the study of a defect (r²SCAN, along one configuration coordinate) run on MoNb2O8 (space group P1, no. 1), point defect Rh_Nb finished: full width at half height of the defect luminescence band at 300 K = 0.59 eV, total Huang-Rhys (HR) factor of the defect centre = 10.1
r²SCANh run on Cu16Hg7BeGe8S32 (space group Cm) finished: volume per atom = 19.5 Å³/atom
DFT-r2SCAN run on Bi8FeNi7Y8 (space group F-43m, no. 216) finished: theoretical band-gap energy = 0.00 eV
DD-r²SCANH with spin-orbit coupling run on AgAsS (space group Pnma, no. 62) finished: smallest vertical gap relative to the band gap Eg, both from DD-r2SCANH = 0.11 eV
HSE06+D3 run on Bi2In4Te9 (space group P21/m, no. 11) finished: volume per atom = 31.6 Å³/atom
r²SCAN+rVV10 run on AuLa5Te4 (space group I4/mmm, no. 139) finished: ρ = 7.04 g/cm^3, E_compound − E_competing phases = 33 meV atom⁻¹, E_coh per atom = 5.09 eV/atom, D(EF) = 0.75 per eV per atom
r²SCAN+rVV10 run on AgSb4Se7 (space group P-3m1, no. 164) finished: magnetic moment per atom = 0.00 μ_B/atom
r²SCAN+rVV10 run on HfSb (space group P213, no. 198) finished: bulk modulus = 121 GPa
DFT-HSE06 run on Sn7GeO16 (space group Immm) finished: theoretical band-gap energy = 2.81 eV
DFT-r2SCAN run on Ca3GaPt3 (space group Cmcm, no. 63), point defect H_i finished: binding energy Eb of one inserted H atom = 0.46 eV, lattice volume expansion due to a single hydrogen interstitial = 2.8 Å³, change in total magnetic moment of the cell on adding one H atom = 0.00 μB
DFT-r2SCAN run on Zr5CSb3 (space group P63/mcm) finished: volume per atom = 20.0 Å³/atom
DFT-r2SCAN run on Co2Si-type GeSr2(001) slab (remark: on (001), nearest to Sr) finished: Ea(H2* dissociation, r2SCAN) = 0.10 eV, r2SCAN H2(g) dissociative chemisorption barrier = 0.04 eV, r2SCAN transition-state energy for H2 dissociation = 0.04 eV
r²SCAN+rVV10 run on Ca2O4Ti (space group I4/mmm, no. 139) finished: shear modulus G = 93 GPa, E = 234 GPa
DFT-r2SCAN run on TiVO3 (space group R3c), (11-23) surface finished: surface energy γ = 1.63 J/m²
DFT-r2SCAN run on n = 2 Ruddlesden–Popper O7Sr3Ti2, gap: HSE06, wavelength: 589, thickness: 500 finished: theoretical Kane energy at the minimum direct band gap = 0.40 eV
DFT-r2SCAN run on AlGeTi (space group Cmcm, no. 63) finished: volume per atom = 15.7 Å³/atom
DFT-r2SCAN run on Ir2MoTi3 (space group P-3m1, no. 164) finished: ΔEf = -0.86 eV/atom
DFT-r2SCAN run on As2O11Ti4 (space group C2/c, no. 15) finished: shear modulus G = 55 GPa, E = 140 GPa
DFT-r2SCAN run on Cs2O4Ru(001) slab (space group Pnma, no. 62) finished: ionization potential (IP) = 3.30 eV
DFT-r2SCAN run on GdSn2Zn (space group P4/nmm, no. 129) finished: bulk modulus = 65 GPa
DFT-HSE06 run on Mg4Mo2O9 (space group C2/c) (remark: without spin-orbit coupling) finished: electron Fermi-surface complexity factor calculated with the HSE06 hybrid functional = 1, HSE06 electron effective mass along the lightest direction = 5.90 mₑ, me* (HSE06, heaviest direction) = 12.12 mₑ, smallest HSE06 direct gap between the first and second conduction bands near the band edge = 0.00 eV, assured Nv*K* for electrons (HSE06) = 1, assured electron DOS mass mde calculated with the HSE06 hybrid functional = 6.51 mₑ
DFT-r2SCAN run on BeHf6N4 (space group R-3m, no. 166) finished: ΔEf = -1.37 eV/atom
r²SCAN+rVV10 run on S4SiTl4 (space group Cc, no. 9) finished: volume per atom = 26.9 Å³/atom
r²SCAN+rVV10 run on P4Se4 (space group P21/c, no. 14) finished: bulk modulus = 13 GPa